First-principles data

paraguanajuatite (dibismuth triselenide), 2D sheet, 1 ML by DFT-r2SCAN -> ionization energy 6.2 eV
TiGeSi (Fdd2, #43), (1 1 0) facet, 10.6 Å thin film by optB86b-vdW (remark: doubtful: it includes the strain energy of another functional's geometry) -> surface energy 1.8 J/m2